Simulation summary

| formula | symmetry | method | result |
|---|---|---|---|
| LiYbBi | Pnma, #62 | r²SCAN+rVV10 | reflectivity at 450 nm 43 %; reflectivity at 550 nm 39 %; reflectivity at 633 nm 35 %; reflectivity at 650 nm 34 % |
| FrAuS | Cmcm | r²SCAN+rVV10 | average Bader charge of Fr 0.82 e; average Bader charge of Au -0.06 e; average Bader charge of S -0.75 e |
| SrFeRuO6 | P312 | r²SCAN+U | Pugh ratio (K/G) 2.28; v$_{l}$ 5.91 km/s; transverse sound velocity 3.11 km/s; average speed of sound 3.48 km/s; Debye temp. 439 K; κ$_{min}$ 1.2 W m⁻¹ K⁻¹ |
| BaOsTeO$_{6}$ | P312, #149 | r2SCAN | Bader volume averaged over Ba sites 26.1 Å³; Bader volume averaged over Os sites 12.1 Å³; Bader volume averaged over Te sites 9.6 Å³; Bader volume averaged over O sites 15.4 Å³ |
| Rb3K2ReO6 | C2/m | r2SCAN | m$_{e}$* (6° from [101]) 1.3 m_0; m$_{e}$* (6° from [10$\bar{1}$]) 1.7 m_0; electron mass parallel to the b-axis 1.9 m_0 |
| Rh$_{3}$InGa$_{2}$ | P4/mmm, #123 | r2SCAN | absolute value of eQV_zz/h at the gallium nucleus 3.18 MHz; highest nuclear quadrupole resonance frequency of gallium 1.59 MHz |
| AgAu$_{12}$In$_{6}$ | P$\bar{1}$, #2 | r2SCAN | plasma frequency 5.29 eV; Fermi velocity v$_{F}$ (rms) 8.18 ×10⁵ m/s; bulk resistivity × electron mean free path 15.1 ×10⁻¹⁶ Ω m²; minimum plasma frequency 4.84 eV; ω$_{p}$,max 5.55 eV; ρλ product along the best axis 13.7 ×10⁻¹⁶ Ω m² |
| La$_{8}$PdGe$_{5}$ | I$\bar{4}$, #82 | r2SCAN | total magnetic moment per atom 0.0 μB/atom |
| Ti$_{2}$Nb$_{3}$Al$_{4}$ | C2/m, #12 | r2SCAN | titanium 3d density of states at the Fermi energy per eV per titanium atom 0.95; niobium 4d density of states at the Fermi energy per eV per niobium atom 0.60; aluminum 3p density of states at the Fermi energy per eV per aluminum atom 0.17 |
| Sc$_{3}$Mn$_{2}$Si$_{3}$ | Cmcm, #63 | r2SCAN | largest sphere-integrated spin magnetisation 3.13 μB; energy by which the best altermagnetic configuration is favored over the best non-altermagnetic one -93 meV per magnetic atom |
| LiNbPt$_{6}$ | P4/mmm, #123 | r2SCAN | DOS at the Fermi level 0.66 per eV per atom |
| CuFeAsO$_{6}$ | C2/c, #15 | r²SCAN+U | computed smallest direct gap 0.68 eV |